Simulation summary

crystal & space group & method & formation energy [eV per atom] & measured \\
\hline
Bi5O2S5 & C2/m & r2SCAN meta-GGA & -0.5 & - \\
lithium hafnium tungsten oxide (Li$_2$HfWO$_6$) & R3, no. 146 & r2SCAN meta-GGA & -2.8 & - \\
calcium rhodium phosphide (Ca$_2$Rh$_3$P) & R-3m, no. 166 & r2SCAN meta-GGA & -0.8 & - \\
pyrochlore Gd$_2$Zr$_2$O$_7$ & - & HSE06 hybrid DFT & -3.6 & - \\
actinium germanide (AcGe$_2$) & I4$_1$/amd, no. 141 & r2SCAN meta-GGA & -0.7 & - \\
lutetium molybdenum carbide (LuMoC$_2$) & Pnma, no. 62 & r2SCAN meta-GGA & -0.4 & - \\
yttrium hafnium nitride (YHf$_4$N$_4$) & I4/m, no. 87 & r2SCAN meta-GGA & -1.7 & - \\
Mn$_3$O$_5$(OH) & Pnma, no. 62 & r2SCAN meta-GGA & -1.9 & - \\
stannite-type Cu$_2$HgGeTe$_4$ & - & r²SCAN+rVV10 & -0.1 & - \\
magnesium ruthenium silicide (Mg$_2$RuSi) & P6$_3$/mmc, no. 194 & r²SCAN+rVV10 & -0.3 & - \\
strontium zinc chloride (SrZnCl$_4$) & I4$_1$/a, no. 88 & r2SCAN meta-GGA & -2.1 & - \\
A15 Nb3Ga & Pm-3n & r2SCAN meta-GGA & -0.2 & - \\
POBr$_3$ & Pnma, no. 62 & HSE06+D3 & -0.8 & formation enthalpy -109.6 kcal/mol (298 K) \\
TiNb$_5$ intermetallic & Cmmm, no. 65 & r2SCAN meta-GGA & 0.0 & - \\
galaxite (MnAl$_2$O$_4$) & - & r2SCAN meta-GGA & -2.9 & formation enthalpy -2100.4 kJ/mol (cubic, 298 K) \\
BaPtSn$_2$ intermetallic & Cmcm, no. 63 & r2SCAN meta-GGA & -0.8 & - \\